First-principles data

Q: What does r²SCAN+U give for MnSbO4 in I41md?
A: The volume is 11 Å³/atom.